Calculated properties

1. C<sub>5</sub>H<sub>15</sub>B<sub>10</sub>IO<sub>2</sub> (space group P-1, no. 2): r2SCAN+rVV10 shifted to the HSE06 gap n<sub>∞</sub> 1.76, electronic dielectric constant 3.09, refractive index at 589 nm 1.78, optical anisotropy Δn in the long-wavelength limit 0.066, birefringence at a wavelength of 589 nm 0.073, Abbe number 41
2. Cs4US4 (space group I-42m): r2SCAN+rVV10 shifted to the HSE06 gap n<sub>∞</sub> 1.85, electronic dielectric constant 3.41, refractive index at 589 nm 1.89, optical anisotropy Δn in the long-wavelength limit 0.014, birefringence at a wavelength of 589 nm 0.015, Abbe number 24
3. Zn<sub>3</sub>SnS<sub>2</sub>F<sub>6</sub> (space group P-3m1, no. 164): r2SCAN shifted to the HSE06 gap n<sub>∞</sub> 1.82, electronic dielectric constant 3.32, refractive index at 589 nm 1.86, optical anisotropy Δn in the long-wavelength limit 0.050, birefringence at a wavelength of 589 nm 0.053, Abbe number 31
4. AcSb<sub>5</sub>O<sub>12</sub> (space group R-3m, no. 166): r2SCAN shifted to the HSE06 gap n<sub>∞</sub> 1.96, electronic dielectric constant 3.83, refractive index at 589 nm 2.00, optical anisotropy Δn in the long-wavelength limit 0.007, birefringence at a wavelength of 589 nm 0.011, Abbe number 31
5. AsHS<sub>2</sub> (space group Pna2<sub>1</sub>, no. 33): r2SCAN+rVV10 shifted to the HSE06 gap n<sub>∞</sub> 2.48, electronic dielectric constant 6.13, refractive index at 589 nm 2.63, optical anisotropy Δn in the long-wavelength limit 0.167, birefringence at a wavelength of 589 nm 0.196, Abbe number 12
6. CaGeSe2 (space group Pm): r2SCAN+rVV10 shifted to the HSE06 gap n<sub>∞</sub> 3.29, electronic dielectric constant 10.8, refractive index at 589 nm 3.80, optical anisotropy Δn in the long-wavelength limit 0.501, birefringence at a wavelength of 589 nm 0.411, E<sub>onset</sub> (direct absorption, α = 1/μm) 1.15 eV
7. TlSc<sub>2</sub>IO<sub>8</sub> (space group Cmmm, no. 65): r2SCAN shifted to the HSE06 gap n<sub>∞</sub> 2.03, electronic dielectric constant 4.10, refractive index at 589 nm 2.08, optical anisotropy Δn in the long-wavelength limit 0.144, birefringence at a wavelength of 589 nm 0.167, Abbe number 28
8. PbCl2-type BaBrCl: r2SCAN+rVV10 shifted to the HSE06 gap n<sub>∞</sub> 1.80, electronic dielectric constant 3.25, refractive index at 589 nm 1.83, optical anisotropy Δn in the long-wavelength limit 0.014, birefringence at a wavelength of 589 nm 0.015, Abbe number 39